- wz-Zn0.67Mg0.33O with La and compensating vacancies on 4.17% and 2.08% of the cation lattice sites, respectively, stress-free, Zn29Mg16La2O48 SQS supercell, one configuration: r²SCAN+rVV10 calculated density 4.826 g/cm^3, effective polar phonon frequency for E ⊥ c 411 1/cm, effective frequency of polar phonons polarised along c 350 1/cm
- polar orthorhombic (Pca21) HfO2 with C on 3.12% of the anion sites and compensating vacancies on 3.12% of the O sites, stress-free, Hf32C2O60 cell: r²SCAN+rVV10 calculated density 10.508 g/cm^3, effective phonon frequency of the polar modes 306 1/cm
- cubic tungsten (W) [No. 229], germanium atoms randomly occupying tungsten lattice sites, 12.0 for every 100 atomic sites of the perfect crystal: PBEsol theoretical density 18.4 g/cm^3, volume dilatation referred to a perfect lattice of as many sites (uncertain by no less than 0.5 percentage points) -0.7 %
- solid Al(C5Me5)2H, molecular crystal, space group Pbca, 8 formula units per primitive cell: rev-vdW-DF2 crystal density 1.089 g/cm^3, shortest unit-cell edge 12.630 Å, median of the three unit-cell edge lengths 14.900 Å, largest unit cell dimension 19.353 Å
- orthorhombic titanium disilicide (TiSi2) [No. 70], chromium atoms randomly occupying titanium lattice sites, c = 2.9/100 per lattice site, or 9% relative to Ti sites only: PBEsol theoretical density 4.25 g/cm^3, volume dilatation referred to a perfect lattice of as many sites (uncertain by no less than 0.5 percentage points) -1.3 %
- hexagonal ruthenium metal (Ru) [No. 194], molybdenum atoms randomly occupying ruthenium lattice sites, 6.2 for every 100 atomic sites of the perfect crystal: PBEsol theoretical density 12.5 g/cm^3, volume dilatation referred to a perfect lattice of as many sites (uncertain by no less than 0.5 percentage points) 0.9 %
- solid Ru(C10H16)(cod) (C10H16 has SMILES C=C[CH-]CCC(C)=C([CH2-])C), molecular lattice, primitive orthorhombic, sp. gr. Pbca, Z = 8: rev-vdW-DF2 crystal density 1.563 g/cm^3, shortest unit-cell edge 8.748 Å, median of the three unit-cell edge lengths 14.166 Å, largest unit cell dimension 23.697 Å
- HfN [Fm-3m], randomly placed Ru atoms on Hf sites, 2.9 per 100 lattice sites, or 6% of the Hf sites: PBEsol (remark: many defects may have changed form on relaxing) theoretical density 13.8 g/cm^3, volume dilatation referred to a perfect lattice of as many sites (uncertain by no less than 0.5 percentage points) 0.2 %
- solid Fe(C8H9O2)2 (C8H9O2 has SMILES CCOC([O-])=C1C=CC=C1), P21/c phase, molecular solid, 4 formula units in each primitive cell: rev-vdW-DF2 crystal density 1.536 g/cm^3, unit-cell length along the unique axis 10.085 Å
- tetragonal zirconium trialuminide (Al3Zr) [No. 139], random distribution of interstitial carbon, Al3Zr-type structure, defect concentration 5.8 per 100 sites of the host lattice: PBEsol theoretical density 4.14 g/cm^3, volume dilatation referred to a perfect lattice of as many sites (uncertain by no less than 0.5 percentage points) 2.7 %
- amorphous Ru60Si15O25, melt-quenched: PBEsol (remark: its elements have begun to separate, so it may depend on the cell's size; not fully relaxed; a learned potential made the glass) mass per unit volume 8.67 g/cm^3
- polar orthorhombic (Pca21) HfO2 with Ba on 6.25% of the cation sites and compensating vacancies on 3.12% of the O sites, (111) film at 0% biaxial strain, one quasi-random Hf30Ba2O62 cell: r²SCAN+rVV10 calculated density 10.186 g/cm^3, effective phonon frequency of the polar modes 297 1/cm
- Mg/Mo co-doped tetragonal ZrO2 (P42/nmc) with 6.25% Mg and 6.25% Mo on the cation sites, stress-free, Zr28Mg2Mo2O64 SQS supercell, one configuration: r²SCAN+rVV10 (remark: the tetragonal cell is distorted, and is tetragonal only on average) calculated density 5.891 g/cm^3
- solid In2(C2H6NO)2(Et)4 (C2H6NO has SMILES NCC[O-]), molecular crystal, space group P21/c, Z = 2 in the primitive cell, hypothetical structure based on the Al analogue: rev-vdW-DF2 crystal density 1.694 g/cm^3, unit-cell length along the unique axis 10.194 Å, lowest optic mode frequency at the Brillouin-zone centre 7 1/cm
- ZrN [Fm-3m], randomly placed Cu atoms on Zr sites, 12.0 per 100 lattice sites, or 24% of the Zr sites: PBEsol (remark: the lattice partly rebuilt itself on relaxing; not fully relaxed) theoretical density 6.85 g/cm^3, volume dilatation referred to a perfect lattice of as many sites (uncertain by no less than 0.5 percentage points) 1.1 %
- cubic trinickel aluminide (Ni3Al) [No. 221], antisite mixing between the sublattices, degree of long-range order 0.49 on a scale from 0 (random) to 1 (ordered), ferromagnetic initial guess: PBEsol theoretical density 7.68 g/cm^3, volume dilatation referred to a perfect lattice of as many sites (uncertain by no less than 0.5 percentage points) 1.1 %
- cubic trinickel silicide (Ni3Si) [No. 221], antisite mixing between the sublattices, degree of long-range order 0.74 on a scale from 0 (random) to 1 (ordered), ferromagnetic initial guess: PBEsol theoretical density 8.11 g/cm^3, volume dilatation referred to a perfect lattice of as many sites (uncertain by no less than 0.5 percentage points) 1.0 %
- Se-doped monoclinic HfO2 (P21/c) with Se on 6.25% of anion sites, no applied stress or strain, modeled with a Hf32O60Se4 cell: r²SCAN+rVV10 calculated density 10.089 g/cm^3, effective phonon frequency of the polar modes 311 1/cm
- w-ZnO:Co with Co at 16.7% of cation sites, stress-free, Zn40Co8O48 SQS supercell, one configuration: r²SCAN+rVV10 (remark: an electronic state is unsure) calculated density 5.696 g/cm^3
- tetragonal (P42/nmc) Hf0.5Zr0.5O2 with Pr on 6.25% of the cation sites and compensating vacancies on 1.56% of the O sites, stress-free, one quasi-random Hf15Zr15Pr2O63 cell: r²SCAN+rVV10 (remark: the tetragonal cell is distorted, and is tetragonal only on average) calculated density 8.163 g/cm^3, effective phonon frequency of the polar modes 186 1/cm
- Ho-doped m-HfO2 (P21/c), 18.8 cat% Ho, with 4.69% compensating O vacancies, stress-free, Hf26Ho6O61 SQS supercell, one configuration: r²SCAN+rVV10 calculated density 9.719 g/cm^3, effective phonon frequency of the polar modes 334 1/cm
- non-crystalline W72Si18C10, melt-quench model: PBEsol (remark: a learned potential made the glass) mass per unit volume 16.1 g/cm^3
- polar Pca2₁ phase of Hf0.5Zr0.5O2 with 6.25 cat.% Na and compensating vacancies on 4.69% of O sites, stress-free, Hf15Zr15Na2O61 SQS supercell, one configuration: r²SCAN+rVV10 calculated density 7.817 g/cm^3, effective phonon frequency of the polar modes 267 1/cm
- tetragonal (P42/nmc) ZrO2 with Ho on 12.5% of the cation sites and compensating vacancies on 3.12% of the O sites, stress-free, one quasi-random Zr28Ho4O62 cell: r²SCAN+rVV10 calculated density 6.444 g/cm^3, effective phonon frequency of the polar modes 242 1/cm